formula & case & functional & remark & result \\
\hline
reaction Mo(CH2CHCH2)Cp(CO)2* → Mo(cyclo[CCHCHCHCH])(CH2CHCH2)(CO)2* + H* on Mo(110) precovered with 9.1 CO per nm² & 1.75 nm² cell & optB88-vdW//rev-vdW-DF2 & the same calculation in rev-vdW-DF2 missed its lab check on clean surfaces' barriers; the barrier may be far too high, as the path may not begin at the reactant's lowest pose & activation barrier from the adsorbed reactant 2.46 eV; energy of the transition state less that on the clean surface, both relative to the gas 3.51 eV \\
the reaction Si2H6* → SiH3SiH2* + H* on Si-terminated MnP-type RhSi(011) (axes b < a < c) precovered with 4.4 PF3 per nm² & 1.58 nm² cell & optB88-vdW//rev-vdW-DF2 & the same calculation in rev-vdW-DF2 missed its lab check on clean surfaces' barriers; an adsorbed state may be short-lived & activation barrier from the adsorbed reactant 0.27 eV; reverse activation barrier from the separately adsorbed products 0.49 eV \\
reaction Rh(EtCp)(CO)2* → Rh(EtCp)(CO)* + CO* on Rh(111) precovered with 7.6 CO per nm² & 1.57 nm² cell & optB88-vdW//rev-vdW-DF2 & the same calculation in rev-vdW-DF2 missed its lab check on clean surfaces' barriers & activation barrier from the adsorbed reactant 0.06 eV; energy of the transition state less that on the clean surface, both relative to the gas 0.37 eV \\
surface reaction CH3CHCHCH2_ads → CH2CHCHCH2_ads + H_ads on single-crystal Ir(100) & - & RPBE//rev-vdW-DF2 & - & activation barrier from the adsorbed reactant 0.53 eV \\
cleavage of chlorine from surface-bound SiBrCl2, with SiBrCl and Cl both staying adsorbed, on Mo5Si3(110) terminated by silicon & - & RPBE//rev-vdW-DF2 & - & activation barrier from the adsorbed reactant 0.19 eV \\
CHCHCH* → C2H2* + CH* on Al-terminated NiAl(100) & - & optB88-vdW//rev-vdW-DF2 & the same calculation in rev-vdW-DF2 missed its lab check; a much lower path may exist & activation barrier from the adsorbed reactant 2.02 eV \\
conversion of the ring species cyclo[CH2CH2CH2CHCH]* to cyclo[CH2CH2CHCHCH]* with release of H* onto Al/Ru-terminated RuAl(110) & - & RPBE//rev-vdW-DF2 & - & activation barrier from the adsorbed reactant 0.44 eV; energy of the transition state relative to the gas-phase reactant 0.16 eV \\
the reaction CCHCH2O* → CCHCHO* + H* on Pt(111) & - & RPBE//rev-vdW-DF2 & - & activation barrier from the adsorbed reactant 0.56 eV \\